According to rev-vdW-DF2, subsurface P interstitial at the Si-terminated (112) surface of tetragonal MoSi2 (1.2 P/nm², most stable site at a depth of 2.15–4.3 Å) (remark: this method missed its lab check on pure metals; metastable, as a structure with a displaced host atom lies over 1 eV lower) has an incorporation energy of P with μ_P = E(PH3) − 3/2 E(H2) (gas-phase molecules, negative when exothermic) of 4.65 eV and an energy relative to the adsorbed state P* of 5.72 eV.